First-principles data

1. first transition state in the aqueous oxidation of the Si-H bond of Si(OH)-H on an edge of a ten-atom cage cut from silicon and capped with H, as on a (100) face (a cluster model of silicon) by H2O2 with NH3, 3 further explicit waters, etchant at 1 mol/L, its parts already together, multistep oxidation; at this point: Si-O forms and H transfer: ωB97M-V/SMD//B3LYP-D4 Si–H(leaving group) Wiberg bond index 0.92, IAO-derived charge of the silicon center 0.72 e, leaving H atom charge (IAO) -0.13 e, bond order (Wiberg) of the nascent Si–O bond 0.16
2. additional tungsten atom in the amorphous Si2N2O matrix, mean over cells' lowest sites: PBEsol on r²SCAN geometries (remark: not checked against measurements; a learned potential made the glass; the guest binds to a flaw of the glass in some cells; this method may prefer other sites; inside a band) (+2/+3) defect level above the top of the valence band -0.23 eV
3. amorphous Ga-Zn-O with Ga:Zn = 1:2, O atom (bonded to 2 Ga and 1 Zn; 2.59 Å from the defect) at interstitial H (charge -1; as H on metal; nearest metals Zn at 1.6 Å, Zn at 1.7 Å, Zn at 2.9 Å, Zn at 3.1 Å and Ga at 3.2 Å): LAK on r²SCAN geometries (remark: such values missed their lab check; a learned potential made the glass; usually not the lowest form at this charge) oxygen-17 quadrupolar coupling C_Q 5.63 MHz
4. YAG (Al5O12Y3) in Ia-3d, no. 230, Ni_Y defect: HSE06 (remark: less sure for a partly filled d or f shell; the carriers may be the host's own; a charge may not be stable; the host's gap may be too narrow; this method missed its lab check) (+1/+2) defect level above the top of the valence band 0.43 eV, (+1/+2) defect level below the bottom of the conduction band 5.85 eV